## hydroxylated (-111) face of monoclinic-phase ZrO2 bearing 4.5 bridging OH groups per square nanometer, surface Zr atom (bonded to 6 O, and to O of the adsorbate; 1.3 Å below the adsorbate-free surface's top heavy atom) beside intact adsorbed MeSO3H, adsorbed at an areal density of 0.75/nm²
r²SCAN ΔSCF on r²SCAN+rVV10 geometries results
remark: its lab check passed, but had no case like this; its calibration, in a metal, may not carry over; at best metastable, as a reacted form is lower; a bond of the surface opens; less sure for a transition metal in a compound
BE(Zr 3d5/2) relative to E_vac of the surface prior to adsorption (single-line experimental calibration): 186.49 eV